When W-for-Ga substitution with extra H near the interface of a-SiO2 capping a-InGaZnO4 (model 2) (within non-crystalline InGaZnO4, 2.5 Å from interface no. 1) is calculated with DFT-r2SCAN (remark: one site in one model; includes a wider rearrangement of the stack; the passivant doesn't stay bonded at the defect; an unsure charge correction; its depth differs with its charge; not checked against measurements), the ΔE of the passivation reaction with H2 molecules as reference, EF = midgap of a-InGaZnO4 (ΔE < 0 exothermic) is -1.92 eV.
We ran DFT-HSE06 on O vacancy with added H near the amorphous Al2O3/amorphous InGaZnO4 interface (within non-crystalline InGaZnO4, 6.6 Å from interface no. 2) (remark: one site in one model; a lower structure may be missing; the passivant doesn't stay bonded at the defect; includes a wider rearrangement of the stack; not checked against measurements) and found that its ΔE of the passivation reaction with H2 molecules as reference, EF = midgap of a-InGaZnO4 (ΔE < 0 exothermic) is -1.99 eV.